1. Mn at the (101̄2)[12̄10] symmetric tilt grain boundary of hcp Ru, one solute atom per 0.69 nm²: DFT (r2SCAN) (remark: not checked against measurements) energy change on moving the solute from a substitutional site in bulk Ru to its most stable site on either fracture surface -1.00 eV
2. Mn segregant at the N-terminated Ru(0001)/TiN(111) coincidence interface, one solute atom per 1.01 nm², matched at 16:13 surface cells, rotated by 13.9°, TiN strained by 0.3% and 0.3%: DFT (r2SCAN) (remark: not checked against measurements; an idealized interface, with no sites tried inside the TiN) free-surface segregation energy of a solute from a substitutional site in bulk Ru to the TiN fracture surface (negative if bound) -1.55 eV